Computed values

compound, symmetry, system, theory, remark, result
V_O + S near the interface of o-Hf0.5Zr0.5O2(100) on amorphous SiO2, -, offset 0.3 Å from interface no. 1 toward the interior of the orthorhombic Hf0.5Zr0.5O2, HSE06, one site in one model; the passivant doesn't stay bonded at the defect; its depth differs with its charge; this method missed its lab check, isotropic S-33 hyperfine coupling of the atom with the most spin (charge state +5) 40.8 MHz
Ta2C, No. 164, Pd_C defect, optB86b-vdW on r2SCAN geometries, not checked against measurements, solution energy (against bulk Pd and diamond) 6.76 eV